First-principles data

Task: estimate the PET-OMat-S (machine-learned potential) result for ordered Mg<sub>0.5</sub>Cd<sub>0.5</sub>Se<sub>0.75</sub>Te<sub>0.25</sub> [Cm] (-1.2% biaxial strain in the (001) plane).
Answer: total energy per atom referenced to zero strain 1.406 meV/atom and avg. in-plane stress (+ = tension) -0.640 GPa